r²SCAN gives the (111) surface of HfNb2Mo (space group F-43m) a surface energy γ of 2.4 J/m2. r²SCAN predicts that the (211) facet of Cr3Si-type Nb3Sb has a surface energy γ of 2.1 J/m2. r²SCAN predicts that the (100) facet of orthorhombic yttrium molybdate (space group Pbcn, orthorhombic) has a surface energy γ of 0.4 J/m2. r²SCAN gives the (010) facet of Cs12FeIr3F28 (space group Immm, orthorhombic) a surface energy γ of 0.2 J/m2.